Computed values

otherwise H-passivated C(110) diamond surface, reaction CH3* + H* → CH4(g) (recombinative desorption) at two bonded surface atoms (C-CH3 and C-H), 1.07 nm² surface cell by r²SCAN+rVV10 (remark: the saddle covers only part of the step) -> C-H distance at the transition state (a bond that the reaction forms) 1.51 Å, C-C distance at the transition state (a bond that the reaction breaks) 3.36 Å, C-H distance at the transition state (a bond that the reaction breaks) 1.26 Å, lower bound on the transition state's imaginary frequency 1355 cm-1